Simulation summary

We ran r2SCAN+rVV10 on a neutral interstitial F atom in 2H-WSe$_2$ (in-plane strain: +2.4% biaxial, plane: (0001), cell size: 24 atoms, μ_Se at the Se-rich limit) (remark: doubtful: it includes the strain energy of another functional's geometry) and found that its defect formation energy is -0.09 eV. When a two-dimensional (2D) nanosheet of Mo1 Se4 W1 [#12] (2L) is calculated with DFT-LDA, the ionisation energy is 5.39 eV.